GeTe (space group R3m, No. 160), polar rhombohedral structure, in tension along [0001], other stresses relaxed by r²SCAN -> minimum Ge–Te distance at maximum stress among atoms that are neighbors in the unstrained crystal 2.79 Å, maximum Ge–Te bond length at peak stress (bonds as defined in the unstrained crystal) 3.54 Å